Simulation summary

Sc3SnN (#221)
functional: r2SCAN meta-GGA
cell volume per atom: 18 Å^3/atom